Relaxed structures from a DFT study of a Si vacancy near the interface of Si2N2O on Si(001)

They can include metastable forms and reference structures, such as a clean host or a free molecule. Learned potentials proposed many of the starting structures, and made any amorphous part.

A periodic cell (H8N50O25Si160), relaxed in r2SCAN:
243
Lattice="11.5491 0 0 0 11.5491 0 -0.0578 0.2343 28.0609" pbc="T T T"
O 7.338 7.478 0.116
N 11.328 0.151 0.196
O 5.948 2.97 0.366
Si 6.703 10.983 0.447
Si 2.787 4.569 0.475
N 2.642 2.756 0.595
Si 1.417 0.03 0.836
Si 9.573 3.989 0.813
Si 5.863 7.473 0.864
Si 1.349 7.621 0.92
Si 9.735 0.088 1.005
Si 10.485 7.811 1.012
Si 2.068 1.946 2.035
Si 5.813 3.149 2.02
Si 1.913 9.628 2.032
Si 9.621 2.107 2.213
Si 9.644 5.933 2.164
Si 5.971 9.512 2.171
Si 5.704 5.594 2.317
Si 1.917 5.779 2.267
Si 9.79 9.683 2.277
Si 0.098 2.173 3.434
Si 3.97 2.212 3.38
Si 7.626 2.205 3.405
Si 3.901 9.826 3.367
Si 11.536 5.838 3.6
Si 3.806 5.982 3.634
Si 7.708 5.963 3.55
Si 7.83 9.696 3.59
Si 0.144 9.782 3.62
Si 3.975 0.231 4.741
Si 0.109 0.235 4.841
Si 7.699 0.211 4.779
Si 3.851 4.019 4.915
Si 7.749 4.028 4.904
Si 0.043 7.815 4.927
Si 3.918 7.944 4.88
Si 0.012 3.958 4.954
Si 7.753 7.823 4.987
Si 5.822 0.146 6.207
Si 2.039 0.197 6.178
Si 9.664 0.195 6.16
Si 5.799 4.005 6.237
Si 1.948 3.968 6.277
Si 9.641 3.968 6.293
Si 9.687 7.836 6.322
Si 1.986 7.859 6.258
Si 5.802 7.866 6.3
Si 9.636 2.046 7.628
Si 1.973 2.057 7.626
Si 5.804 2.074 7.59
Si 1.976 5.9 7.605
Si 5.787 5.9 7.632
Si 1.978 9.814 7.578
Si 5.809 9.806 7.628
Si 9.649 9.824 7.594
Si 9.656 5.885 7.656
Si 0.028 2.043 8.972
Si 3.889 2.075 8.978
Si 7.707 2.052 8.983
Si 0.055 5.864 8.977
Si 3.864 5.867 9
Si 7.713 5.877 9.001
Si 0.045 9.797 8.953
Si 3.877 9.792 8.988
Si 7.727 9.803 8.992
Si 0.04 7.81 10.274
Si 3.86 7.817 10.298
Si 7.704 7.83 10.305
Si 0.026 0.149 10.355
Si 3.872 0.18 10.358
Si 7.699 0.168 10.386
Si 0.034 3.945 10.377
Si 7.704 3.944 10.391
Si 3.853 3.952 10.405
Si 9.654 7.783 11.609
Si 9.648 0.141 11.713
Si 1.948 0.202 11.722
Si 9.649 3.926 11.749
Si 1.947 7.812 11.663
Si 5.767 7.773 11.663
Si 5.765 0.164 11.759
Si 1.925 3.933 11.804
Si 5.772 3.914 11.776
Si 9.645 9.691 12.943
Si 9.604 5.899 13.034
Si 5.72 9.705 12.968
Si 1.927 9.775 12.952
Si 1.942 5.915 13.091
Si 5.779 5.858 13.086
Si 5.747 2.04 13.247
Si 9.681 2.01 13.172
Si 1.913 2.029 13.26
Si 7.682 9.556 14.199
Si 3.798 9.709 14.333
Si 0.016 9.844 14.282
Si 11.514 6.016 14.379
Si 7.754 1.953 14.525
Si 3.876 5.829 14.485
Si 7.7 5.796 14.454
Si 3.811 1.999 14.705
Si -0.014 2.056 14.692
Si 7.658 11.374 15.593
Si 3.785 7.813 15.723
Si 7.6 7.759 15.73
Si -0.021 8.013 15.672
Si 0.008 4.208 15.841
Si 7.824 3.902 15.902
Si 3.802 11.445 15.912
Si 11.441 11.503 15.951
Si 3.822 4.025 16.067
Si 9.549 8.225 16.919
Si 5.847 10.682 16.898
Si 1.854 7.865 17.086
Si 5.652 8.16 17.083
Si 5.894 3.668 17.231
Si 9.353 11.113 17.172
Si 9.74 4.424 17.317
Si 1.81 4.642 17.317
Si 1.826 11.087 17.266
O 9.247 1.001 18.002
N 1.691 6.3 18.025
N 1.901 9.433 18.003
N 9.085 9.589 18.071
N 6.056 2.177 18.265
H 10.077 3.347 18.274
O 1.524 3.478 18.463
Si 9.755 6.579 18.469
O 5.325 7.254 18.463
N 1.925 0.624 18.621
N 6.297 4.678 18.642
Si 6.128 0.472 18.733
N 8.246 7.147 19.112
Si 1.726 2.18 19.405
Si 8.813 1.432 19.49
Si 6.614 3.239 19.512
Si 5.488 5.954 19.454
Si 8.287 8.843 19.503
N 11.015 7.042 19.639
N 4.847 11.171 19.623
Si 3.309 0.311 19.73
Si 1.111 6.546 19.677
Si 1.661 9.434 19.714
N 7.461 0.455 19.888
H 7.905 6.664 19.939
N 3.362 2.017 19.978
N 8.217 2.993 19.958
N 4.09 5.102 20.001
O 6.809 9.358 20.009
O 0.088 9.634 20.085
O 10.089 1.13 20.439
N 2.114 7.885 20.355
N 2.535 10.601 20.644
Si 4.096 3.383 20.675
Si 10.832 8.375 20.743
N 1.324 5.29 20.761
Si 5.483 9.973 20.8
N 0.777 2.466 20.894
O 5.69 3.085 20.862
O 6.232 6.412 20.893
N 9.219 8.786 20.961
Si 2.976 5.438 21.243
N 4.738 8.538 21.521
Si 7.438 0.32 21.605
Si 10.821 2.049 21.56
Si 8.404 3.252 21.669
O 10.016 3.475 21.761
Si 1.303 3.873 21.753
Si 3.07 8.088 21.838
N 3.021 3.844 21.876
N 5.974 11.122 22.035
H 7.676 4.436 22.102
Si 5.894 7.346 22.215
O 11.473 8.098 22.212
Si 2.393 10.733 22.319
N 8.642 10.946 22.357
N 7.998 1.759 22.481
N 3.054 6.533 22.525
Si 8.648 9.257 22.505
N 7.222 8.291 22.848
O 1.029 11.391 22.819
O 3.574 11.643 22.868
N 2.527 9.2 23.004
N 10.712 1.404 23.178
Si 5.105 0.295 23.303
Si 9.109 0.708 23.381
H 5.942 2.556 23.407
N 0.708 4.214 23.363
N 5.095 2.011 23.483
N 5.348 6.257 23.605
Si 11.009 8.002 23.764
H 6.979 8.439 23.828
Si 0.753 1.052 23.864
N 10.341 6.44 23.929
N 9.702 9.124 23.934
N 2.121 2.097 23.953
Si 3.71 5.913 24.019
O 7.724 5.564 24.194
Si 3.764 2.571 24.374
Si 11.224 5.059 24.355
N 3.379 4.274 24.479
Si 1.755 3.663 24.663
Si 2.125 9.305 24.66
N 0.801 8.151 24.84
Si 9.111 5.817 24.923
Si 6.331 5.852 24.939
H 1.679 10.634 24.95
N 5.425 11.358 24.91
N 8.541 11.602 24.91
N 9.871 4.285 25.099
H 5.21 10.417 25.216
Si 9.201 10.052 25.29
O 0.459 0.654 25.403
N 3.173 6.786 25.4
N 0.704 5.45 25.713
Si 1.479 6.935 25.845
O 6.412 7.257 25.77
O 3.393 9.28 25.763
O 6.103 4.643 26.042
Si 5.365 1.014 26.133
N 3.994 2.03 26.065
O 8.06 9.243 26.146
N 6.835 1.982 26.204
Si 8.247 1.015 26.338
N 1.426 3.11 26.279
O 8.885 6.708 26.265
O 10.386 10.469 26.318
N 9.777 1.75 26.458
Si 10.956 0.455 26.575
Si 9.774 3.451 26.571
Si 7.697 7.75 26.623
Si 3.494 7.917 26.671
Si 2.608 2.146 27.12
Si 6.768 3.505 27.07
Si 0.87 4.471 27.212
N 1.915 7.659 27.362
O 2.257 0.59 27.544
N 8.37 3.922 27.512
O 5.44 11.666 27.549
H 9.991 8.204 27.672
N 10.844 4.089 27.761
O 4.664 7.984 27.773
N 8.176 11.715 27.952

A periodic cell (H8N50O25Si160, charge +1, net moment 1 μB), relaxed in r2SCAN:
243
Lattice="11.5491 0 0 0 11.5491 0 -0.0578 0.2343 28.0609" pbc="T T T"
O 7.348 7.48 0.112
N 11.321 0.165 0.188
O 5.912 2.999 0.36
Si 6.699 10.963 0.429
N 2.634 2.782 0.609
Si 2.502 4.534 0.581
Si 1.404 0.049 0.83
Si 9.543 3.983 0.8
Si 5.881 7.462 0.868
Si 1.348 7.672 0.914
Si 9.726 0.089 0.997
Si 10.486 7.821 1.006
Si 5.819 3.148 2.021
Si 1.92 9.662 2.041
Si 2.068 1.939 2.069
Si 9.665 5.93 2.15
Si 9.615 2.108 2.206
Si 5.974 9.504 2.168
Si 9.79 9.689 2.273
Si 5.772 5.599 2.35
Si 1.963 5.9 2.352
Si 0.089 2.169 3.44
Si 3.986 2.205 3.388
Si 7.632 2.21 3.412
Si 3.913 9.833 3.369
Si 11.535 5.824 3.616
Si 7.76 5.964 3.575
Si 7.833 9.697 3.588
Si 0.143 9.785 3.619
Si 3.883 5.988 3.674
Si 0.112 0.232 4.849
Si 3.985 0.228 4.753
Si 7.701 0.211 4.782
Si 3.863 4.007 4.929
Si 7.763 4.024 4.918
Si 0.057 7.818 4.928
Si 3.933 7.962 4.898
Si 0.021 3.946 4.969
Si 7.766 7.832 4.996
Si 5.832 0.146 6.217
Si 2.045 0.197 6.182
Si 9.667 0.194 6.164
Si 5.813 4.004 6.249
Si 1.959 3.967 6.287
Si 9.651 3.963 6.306
Si 9.699 7.833 6.326
Si 1.996 7.858 6.265
Si 5.818 7.87 6.314
Si 9.645 2.041 7.637
Si 1.982 2.054 7.633
Si 5.814 2.072 7.599
Si 1.984 5.9 7.613
Si 5.794 5.9 7.641
Si 1.986 9.815 7.583
Si 5.819 9.809 7.639
Si 9.66 9.822 7.597
Si 9.665 5.884 7.663
Si 0.037 2.04 8.978
Si 3.898 2.073 8.985
Si 7.716 2.05 8.99
Si 0.063 5.862 8.983
Si 3.872 5.866 9.006
Si 7.721 5.876 9.006
Si 0.053 9.796 8.958
Si 3.884 9.791 8.994
Si 7.739 9.801 8.998
Si 0.047 7.809 10.278
Si 3.867 7.816 10.303
Si 7.711 7.829 10.309
Si 0.035 0.147 10.36
Si 3.879 0.179 10.363
Si 7.708 0.166 10.391
Si 0.04 3.943 10.382
Si 7.711 3.942 10.396
Si 3.859 3.95 10.41
Si 9.661 7.781 11.612
Si 9.656 0.14 11.718
Si 1.956 0.201 11.726
Si 1.953 7.81 11.667
Si 5.774 7.771 11.665
Si 5.773 0.162 11.761
Si 1.932 3.931 11.808
Si 5.778 3.912 11.779
Si 9.656 3.924 11.753
Si 9.65 9.689 12.944
Si 9.608 5.897 13.036
Si 5.726 9.703 12.969
Si 1.932 9.773 12.954
Si 1.947 5.913 13.093
Si 5.785 5.856 13.087
Si 5.753 2.038 13.248
Si 9.687 2.009 13.175
Si 1.919 2.028 13.262
Si 7.687 9.553 14.199
Si 3.803 9.707 14.333
Si 0.02 9.843 14.282
Si 11.518 6.014 14.379
Si 7.76 1.951 14.527
Si 3.881 5.827 14.485
Si 7.705 5.793 14.456
Si 3.817 1.998 14.705
Si -0.009 2.054 14.693
Si 7.662 11.372 15.591
Si 3.789 7.811 15.721
Si 7.602 7.757 15.73
Si -0.018 8.011 15.671
Si 0.011 4.206 15.84
Si 7.828 3.9 15.903
Si 3.806 11.444 15.91
Si 11.443 11.501 15.95
Si 3.825 4.023 16.065
Si 9.551 8.223 16.916
Si 5.85 10.679 16.894
Si 1.858 7.863 17.081
Si 5.654 8.16 17.082
Si 5.896 3.667 17.229
Si 9.356 11.11 17.17
Si 9.744 4.42 17.318
Si 1.812 4.641 17.313
Si 1.829 11.084 17.26
O 9.248 1 17.998
N 1.693 6.3 18.021
N 1.905 9.431 17.999
N 9.087 9.586 18.07
N 6.054 2.177 18.264
H 10.082 3.344 18.275
O 1.526 3.479 18.462
Si 9.756 6.576 18.466
O 5.326 7.256 18.464
N 1.928 0.62 18.616
N 6.295 4.676 18.642
Si 6.128 0.471 18.728
N 8.246 7.143 19.11
Si 1.727 2.176 19.396
Si 8.811 1.432 19.484
Si 6.612 3.238 19.512
Si 5.489 5.954 19.451
Si 8.287 8.839 19.499
N 11.015 7.045 19.636
N 4.848 11.169 19.619
Si 3.31 0.31 19.725
Si 1.11 6.549 19.668
Si 1.66 9.434 19.707
N 7.46 0.454 19.884
H 7.909 6.659 19.938
N 3.361 2.016 19.975
N 8.216 2.992 19.957
N 4.089 5.105 20.001
O 6.81 9.355 20.007
O 0.088 9.638 20.08
O 10.084 1.125 20.438
N 2.112 7.885 20.353
N 2.535 10.599 20.641
Si 4.094 3.384 20.667
Si 10.834 8.378 20.737
N 1.319 5.293 20.754
Si 5.483 9.97 20.791
N 0.774 2.461 20.888
O 5.687 3.086 20.864
O 6.232 6.409 20.894
N 9.219 8.782 20.96
Si 2.972 5.439 21.237
N 4.736 8.536 21.516
Si 7.436 0.319 21.598
Si 10.819 2.044 21.553
Si 8.405 3.252 21.665
Si 1.297 3.874 21.732
O 10.018 3.471 21.763
Si 3.068 8.088 21.833
N 3.014 3.843 21.87
N 5.975 11.117 22.033
H 7.68 4.436 22.102
Si 5.893 7.348 22.208
O 11.48 8.111 22.209
Si 2.396 10.729 22.313
N 8.639 10.944 22.354
N 7.996 1.759 22.478
N 3.042 6.532 22.524
Si 8.645 9.255 22.498
N 7.218 8.292 22.847
O 1.025 11.369 22.827
O 3.572 11.643 22.866
N 2.538 9.2 23.007
N 10.712 1.398 23.175
Si 5.104 0.286 23.297
Si 9.105 0.707 23.373
H 5.943 2.554 23.365
N 0.706 4.214 23.356
N 5.108 2.001 23.492
N 5.337 6.265 23.605
Si 11.008 8.012 23.756
H 6.958 8.466 23.818
Si 0.748 1.038 23.857
N 2.127 2.077 23.945
N 10.334 6.447 23.909
N 9.698 9.126 23.933
Si 3.702 5.91 24.009
O 7.71 5.561 24.195
Si 11.211 5.063 24.334
Si 3.774 2.566 24.363
N 3.377 4.266 24.467
Si 1.762 3.637 24.617
Si 2.135 9.314 24.658
N 0.8 8.17 24.842
Si 9.103 5.828 24.904
Si 6.317 5.857 24.935
N 5.407 11.35 24.911
N 8.53 11.601 24.904
H 1.716 10.648 24.968
N 9.857 4.29 25.082
H 5.182 10.411 25.217
Si 9.194 10.054 25.283
O 0.459 0.665 25.407
N 3.161 6.755 25.415
N 0.65 5.491 25.716
Si 1.465 6.95 25.842
O 6.404 7.257 25.777
O 3.402 9.26 25.77
O 6.072 4.649 26.04
Si 5.354 1.008 26.128
N 3.992 2.041 26.066
O 8.054 9.249 26.147
N 6.819 1.98 26.208
Si 8.231 1.011 26.328
N 1.43 3.132 26.257
O 8.886 6.715 26.252
O 10.377 10.476 26.315
N 9.758 1.753 26.451
Si 9.731 3.452 26.547
Si 10.943 0.461 26.565
Si 7.695 7.753 26.614
Si 3.499 7.895 26.668
Si 2.607 2.171 27.107
Si 6.739 3.507 27.06
Si 0.785 4.469 27.133
N 1.921 7.638 27.375
N 8.34 3.926 27.502
O 5.43 11.658 27.547
O 2.258 0.626 27.553
N 10.806 4.08 27.741
H 10.009 8.195 27.659
O 4.654 7.911 27.79
N 8.168 11.713 27.947

A periodic cell (H8N50O25Si160, charge +1, net moment 1 μB), relaxed in r2SCAN:
243
Lattice="11.5491 0 0 0 11.5491 0 -0.0578 0.2343 28.0609" pbc="T T T"
O 7.353 7.661 0.118
N 11.275 0.239 0.195
N 3.554 2.839 0.285
O 6.071 3.398 0.43
Si 6.396 0.135 0.581
Si 9.54 3.974 0.81
Si 1.345 0.233 0.87
Si 1.394 7.723 0.913
Si 5.895 7.855 0.862
Si 9.64 0.142 0.989
Si 2.272 3.848 1.043
Si 10.514 7.848 1.006
Si 5.031 2.294 1.115
Si 9.715 5.928 2.13
Si 1.896 9.768 2.054
Si 5.937 9.867 2.112
Si 9.756 9.717 2.247
Si 9.529 2.098 2.268
Si 2.036 5.88 2.268
Si 1.697 2.038 2.373
Si 5.794 6.073 2.356
Si 3.901 2.131 3.354
Si 3.902 9.845 3.376
Si 7.793 5.92 3.534
Si 0.049 5.777 3.579
Si 7.786 9.688 3.555
Si 0.096 9.766 3.618
Si 7.723 2.039 3.687
Si 11.396 2.058 3.734
Si 3.893 5.979 3.655
Si 3.926 0.206 4.778
Si 7.738 0.072 4.938
Si 3.869 3.968 4.869
Si 7.693 4.007 4.926
Si 0.043 7.78 4.904
Si 3.905 7.972 4.891
Si 0.01 0.105 5.007
Si 11.516 3.967 5.04
Si 7.735 7.813 4.963
Si 5.785 0.112 6.248
Si 2.015 0.163 6.232
Si 9.642 0.087 6.349
Si 1.966 3.948 6.269
Si 5.766 3.984 6.266
Si 9.59 3.968 6.347
Si 1.972 7.835 6.262
Si 5.793 7.84 6.298
Si 9.674 7.795 6.309
Si 1.959 2.047 7.642
Si 5.791 2.049 7.614
Si 1.965 5.88 7.609
Si 5.755 5.886 7.647
Si 1.966 9.777 7.611
Si 9.613 2.033 7.676
Si 9.613 5.884 7.692
Si 9.63 9.718 7.694
Si 5.783 9.77 7.654
Si 0.02 2.035 8.994
Si 7.685 2.035 9.018
Si 3.877 2.052 8.996
Si 0.042 5.835 8.979
Si 3.844 5.847 9.019
Si 7.675 5.861 9.028
Si 0.047 9.741 9
Si 3.863 9.749 9.018
Si 7.691 9.748 9.039
Si 0.036 7.765 10.304
Si 3.843 7.787 10.329
Si 0.013 0.127 10.36
Si 7.682 0.141 10.403
Si 3.859 0.154 10.367
Si 0.018 3.933 10.395
Si 3.836 3.932 10.419
Si 7.681 3.93 10.415
Si 7.665 7.796 10.352
Si 9.642 7.751 11.621
Si 9.638 0.121 11.721
Si 1.937 0.182 11.726
Si 5.743 7.742 11.704
Si 1.938 7.778 11.691
Si 5.75 0.142 11.773
Si 1.913 3.916 11.815
Si 5.752 3.897 11.794
Si 9.634 3.911 11.759
Si 9.636 9.669 12.941
Si 9.591 5.88 13.048
Si 5.702 9.69 12.986
Si 1.914 9.756 12.952
Si 5.76 5.833 13.114
Si 1.933 5.889 13.11
Si 9.669 1.997 13.173
Si 1.899 2.012 13.261
Si 5.731 2.022 13.255
Si 7.68 9.535 14.2
Si 3.779 9.699 14.342
Si 0.009 9.83 14.28
Si 11.505 5.997 14.388
Si 7.746 1.942 14.525
Si 3.859 5.812 14.505
Si 7.693 5.779 14.465
Si -0.024 2.046 14.693
Si 3.795 1.988 14.708
Si 7.656 11.364 15.579
Si 7.594 7.745 15.735
Si 3.773 7.805 15.727
Si -0.026 8 15.667
Si -0.001 4.194 15.848
Si 7.821 3.889 15.904
Si 3.788 11.441 15.911
Si 11.434 11.495 15.937
Si 3.801 4.011 16.073
Si 9.552 8.216 16.913
Si 5.842 10.68 16.874
Si 1.845 7.862 17.09
Si 5.645 8.163 17.077
Si 5.881 3.673 17.213
Si 9.358 11.11 17.16
Si 9.736 4.416 17.326
Si 1.797 4.641 17.329
Si 1.812 11.092 17.268
O 9.268 1.009 17.971
N 1.679 6.3 18.028
N 1.884 9.435 17.995
N 9.094 9.585 18.052
N 6.053 2.186 18.239
H 10.09 3.342 18.279
O 1.505 3.49 18.48
Si 9.759 6.575 18.472
O 5.314 7.265 18.455
N 1.908 0.64 18.613
N 6.286 4.691 18.614
Si 6.132 0.482 18.698
N 8.251 7.146 19.104
Si 1.713 2.191 19.421
Si 5.481 5.962 19.442
Si 8.823 1.451 19.457
Si 6.615 3.253 19.482
Si 8.292 8.843 19.487
N 11.012 7.047 19.641
N 4.833 11.169 19.554
Si 3.303 0.321 19.705
Si 1.106 6.55 19.685
Si 1.656 9.436 19.709
N 7.478 0.46 19.839
N 8.218 3.008 19.929
H 7.9 6.667 19.93
O 6.802 9.352 19.943
N 3.356 2.023 19.974
N 4.082 5.114 19.991
O 0.087 9.639 20.087
N 2.112 7.889 20.348
O 10.091 1.15 20.418
N 2.534 10.609 20.624
Si 4.096 3.391 20.665
Si 10.829 8.382 20.745
Si 5.476 9.966 20.725
O 5.694 3.109 20.825
N 1.318 5.302 20.777
N 0.773 2.484 20.914
O 6.235 6.423 20.873
N 9.216 8.807 20.95
Si 2.977 5.452 21.241
N 4.736 8.548 21.483
Si 7.451 0.322 21.556
Si 10.807 2.064 21.555
Si 8.395 3.268 21.644
O 10.006 3.492 21.752
Si 1.302 3.89 21.78
Si 3.074 8.1 21.828
N 3.024 3.857 21.87
N 5.977 11.118 21.922
H 7.665 4.451 22.08
Si 5.902 7.372 22.188
O 11.468 8.097 22.214
Si 2.38 10.748 22.297
N 7.984 1.771 22.443
N 8.633 10.966 22.36
N 3.063 6.547 22.525
Si 8.66 9.279 22.5
N 7.228 8.318 22.828
O 1.016 11.4 22.811
O 3.563 11.663 22.833
N 2.52 9.216 22.984
Si 5.121 0.317 23.161
N 10.69 1.421 23.173
N 5.075 2.035 23.278
H 5.933 2.568 23.279
Si 9.078 0.739 23.386
N 0.736 4.281 23.408
N 5.363 6.304 23.583
Si 0.729 1.067 23.846
Si 11.034 8.033 23.779
H 6.989 8.448 23.811
N 2.083 2.132 23.883
N 9.73 9.165 23.926
Si 3.736 5.922 24.011
N 10.388 6.481 24.006
Si 3.76 2.551 24.203
O 7.762 5.663 24.175
Si 11.257 5.095 24.428
N 3.419 4.266 24.451
Si 2.127 9.32 24.642
Si 1.8 3.673 24.667
N 5.591 11.384 24.704
N 0.842 8.132 24.85
Si 6.358 5.93 24.908
H 1.63 10.628 24.942
N 8.53 11.651 24.925
Si 9.128 5.872 24.956
H 5.784 10.428 24.958
N 9.879 4.332 25.117
Si 9.208 10.106 25.274
O 0.478 0.703 25.408
N 3.216 6.762 25.434
O 3.396 9.302 25.723
N 4.02 1.879 25.819
N 0.741 5.431 25.836
O 6.405 7.318 25.773
Si 1.52 6.928 25.88
Si 5.426 0.944 25.978
O 6.123 4.708 25.979
O 8.065 9.293 26.097
N 6.803 2.044 26.217
N 1.558 3.094 26.305
O 8.859 6.745 26.305
O 10.387 10.511 26.321
Si 8.22 1.059 26.391
N 9.769 1.782 26.412
Si 10.944 0.502 26.561
Si 9.754 3.463 26.554
Si 7.688 7.828 26.622
Si 3.533 7.967 26.647
Si 2.837 2.158 27.01
Si 6.776 3.607 27.036
Si 0.85 4.328 27.253
O 5.463 11.519 27.3
N 1.973 7.656 27.386
N 8.383 3.96 27.485
O 2.287 0.743 27.651
H 10.057 8.183 27.651
N 10.824 4.034 27.775
O 4.668 8.075 27.774
N 8.064 0.385 28.035

A periodic cell (H8N50O25Si160, charge +2), relaxed in r2SCAN:
243
Lattice="11.5491 0 0 0 11.5491 0 -0.0578 0.2343 28.0609" pbc="T T T"
O 7.355 7.478 0.11
N 11.315 0.179 0.178
O 5.885 2.999 0.353
Si 6.692 10.955 0.419
N 2.668 2.813 0.633
Si 1.388 0.074 0.818
Si 9.504 3.976 0.784
Si 2.121 4.416 0.805
Si 5.891 7.457 0.868
Si 1.343 7.707 0.901
Si 9.715 0.089 0.986
Si 10.481 7.827 0.998
Si 5.828 3.14 2.016
Si 1.928 9.691 2.045
Si 2.085 1.937 2.122
Si 9.666 5.927 2.133
Si 9.604 2.106 2.195
Si 5.978 9.499 2.162
Si 5.806 5.592 2.349
Si 9.789 9.694 2.268
Si 1.995 6.006 2.432
Si 0.069 2.171 3.447
Si 4.019 2.192 3.408
Si 7.633 2.203 3.416
Si 3.927 9.834 3.369
Si 11.515 5.826 3.63
Si 7.78 5.962 3.583
Si 7.835 9.696 3.586
Si 0.142 9.791 3.614
Si 3.946 5.975 3.707
Si 3.998 0.216 4.769
Si 7.706 0.205 4.784
Si 0.118 0.23 4.856
Si 3.875 3.989 4.947
Si 7.771 4.019 4.919
Si 0.066 7.831 4.931
Si 3.945 7.969 4.906
Si 0.032 3.946 4.977
Si 7.773 7.834 4.997
Si 5.845 0.141 6.227
Si 2.052 0.196 6.188
Si 9.671 0.194 6.167
Si 1.967 3.964 6.298
Si 5.828 4 6.261
Si 9.655 3.962 6.311
Si 9.703 7.829 6.328
Si 2.006 7.855 6.27
Si 5.829 7.869 6.321
Si 9.655 2.038 7.641
Si 1.989 2.05 7.641
Si 5.823 2.068 7.608
Si 1.992 5.9 7.619
Si 5.802 5.899 7.647
Si 1.993 9.813 7.588
Si 5.829 9.806 7.648
Si 9.671 9.821 7.599
Si 9.673 5.882 7.666
Si 0.044 2.038 8.984
Si 7.726 2.049 8.995
Si 3.906 2.071 8.99
Si 0.069 5.86 8.988
Si 3.879 5.864 9.012
Si 7.729 5.874 9.011
Si 0.061 9.793 8.962
Si 3.892 9.789 8.998
Si 7.75 9.798 9.002
Si 0.053 7.807 10.281
Si 3.873 7.814 10.307
Si 7.719 7.827 10.313
Si 0.042 0.145 10.364
Si 3.886 0.177 10.366
Si 7.718 0.164 10.394
Si 0.047 3.941 10.386
Si 3.865 3.949 10.414
Si 7.719 3.941 10.401
Si 9.668 7.779 11.615
Si 9.663 0.138 11.721
Si 1.963 0.199 11.729
Si 1.958 7.808 11.669
Si 5.781 7.769 11.668
Si 5.78 0.16 11.762
Si 1.938 3.929 11.811
Si 5.785 3.911 11.781
Si 9.662 3.923 11.756
Si 9.655 9.687 12.945
Si 9.614 5.896 13.039
Si 5.732 9.702 12.97
Si 1.938 9.771 12.955
Si 1.952 5.912 13.095
Si 5.791 5.854 13.089
Si 5.759 2.036 13.249
Si 9.693 2.008 13.177
Si 1.924 2.026 13.264
Si 7.692 9.552 14.199
Si 3.809 9.706 14.332
Si 0.025 9.842 14.282
Si -0.026 6.013 14.38
Si 7.765 1.95 14.528
Si 3.887 5.825 14.484
Si 7.711 5.791 14.457
Si 3.822 1.997 14.705
Si -0.003 2.054 14.694
Si 7.667 11.371 15.59
Si 3.794 7.81 15.719
Si 7.606 7.755 15.729
Si -0.014 8.01 15.669
Si 0.014 4.205 15.84
Si 7.833 3.898 15.904
Si 3.81 11.443 15.908
Si 11.446 11.501 15.948
Si 3.829 4.022 16.064
Si 9.556 8.223 16.913
Si 5.853 10.677 16.89
Si 1.863 7.863 17.077
Si 5.658 8.159 17.079
Si 5.898 3.667 17.227
Si 9.36 11.11 17.169
Si 9.747 4.418 17.318
Si 1.815 4.641 17.311
Si 1.833 11.083 17.255
O 9.252 1 17.996
N 1.697 6.3 18.019
N 1.908 9.431 17.995
N 9.091 9.586 18.068
N 6.055 2.177 18.263
H 10.087 3.342 18.276
O 1.528 3.481 18.463
Si 9.756 6.575 18.462
O 5.328 7.258 18.463
N 1.93 0.619 18.612
N 6.296 4.676 18.641
Si 6.129 0.471 18.722
N 8.247 7.142 19.107
Si 1.729 2.174 19.389
Si 5.492 5.956 19.446
Si 8.812 1.432 19.48
Si 6.612 3.238 19.511
Si 8.289 8.837 19.493
N 11.017 7.046 19.633
N 4.849 11.169 19.616
Si 3.312 0.311 19.721
Si 1.11 6.552 19.661
Si 1.66 9.436 19.701
N 7.461 0.455 19.88
H 7.912 6.657 19.935
N 3.362 2.016 19.974
N 8.217 2.993 19.956
N 4.089 5.107 19.999
O 6.813 9.354 20.005
O 0.089 9.642 20.076
O 10.082 1.124 20.44
N 2.111 7.888 20.352
N 2.534 10.6 20.639
Si 4.094 3.386 20.66
N 1.318 5.296 20.75
Si 10.836 8.381 20.73
Si 5.484 9.969 20.782
N 0.775 2.459 20.887
O 5.686 3.087 20.864
O 6.233 6.408 20.892
N 9.22 8.779 20.956
Si 2.971 5.442 21.231
Si 10.819 2.043 21.55
N 4.735 8.538 21.512
Si 7.437 0.319 21.591
Si 8.407 3.253 21.662
Si 1.296 3.877 21.717
O 10.02 3.471 21.768
Si 3.068 8.092 21.828
N 3.012 3.844 21.866
N 5.977 11.113 22.029
H 7.682 4.437 22.102
Si 5.894 7.354 22.198
O 11.485 8.119 22.206
Si 2.398 10.731 22.308
N 8.641 10.944 22.348
N 7.996 1.759 22.476
N 3.034 6.535 22.522
Si 8.643 9.255 22.489
N 7.218 8.293 22.845
O 1.027 11.359 22.839
O 3.57 11.657 22.852
N 2.549 9.205 23.012
N 10.713 1.396 23.176
Si 5.103 0.281 23.286
H 5.95 2.551 23.339
Si 9.102 0.706 23.364
N 0.71 4.219 23.355
N 5.122 1.995 23.499
N 5.332 6.274 23.603
Si 11.007 8.018 23.747
H 6.945 8.486 23.809
Si 0.747 1.035 23.854
N 2.133 2.073 23.948
N 10.329 6.451 23.895
N 9.695 9.126 23.93
Si 3.7 5.912 23.996
O 7.7 5.556 24.198
Si 3.785 2.569 24.349
Si 11.201 5.065 24.315
N 3.383 4.266 24.457
Si 1.774 3.633 24.592
Si 2.137 9.322 24.656
N 0.798 8.182 24.844
Si 9.096 5.836 24.891
Si 6.306 5.859 24.93
N 5.387 11.341 24.906
N 8.518 11.595 24.896
H 1.728 10.656 24.984
N 9.848 4.292 25.069
H 5.161 10.403 25.213
Si 9.189 10.052 25.275
O 0.466 0.691 25.417
N 3.152 6.737 25.419
N 0.612 5.52 25.72
Si 1.456 6.96 25.835
O 6.398 7.252 25.782
O 3.396 9.248 25.783
O 6.043 4.647 26.032
Si 5.346 0.999 26.118
N 3.998 2.055 26.065
O 8.054 9.249 26.15
N 6.806 1.973 26.203
O 8.888 6.718 26.244
Si 8.215 1.001 26.316
N 1.452 3.169 26.258
O 10.374 10.482 26.307
N 9.737 1.751 26.44
Si 9.684 3.445 26.521
Si 10.93 0.468 26.551
Si 7.695 7.752 26.608
Si 3.503 7.878 26.665
Si 6.707 3.502 27.045
Si 2.624 2.201 27.094
Si 0.706 4.468 27.081
N 1.929 7.603 27.386
N 8.306 3.927 27.487
O 5.421 11.653 27.542
O 2.266 0.672 27.57
H 10.022 8.191 27.646
N 10.762 4.062 27.722
O 4.648 7.868 27.799
N 8.16 11.709 27.942
